Computed values

According to LAK on r²SCAN geometries, a Zn atom (bonded to 3 O; to 4 O without the defect; 2.61 Å from the defect) at an O vacancy holding one H (charge +1; as H on metal; the missing O was bonded to 2 In and 1 Zn; nearest metals In at 2.0 Å, In at 2.2 Å, Zn at 2.6 Å, Ga at 3.4 Å and Ga at 3.6 Å) in InGaZnO4 in the amorphous state (remark: such values missed their lab check; a learned potential made the glass; includes a lasting rearrangement of the glass) has a QCC C_Q for Zn-67 of 53.7 MHz.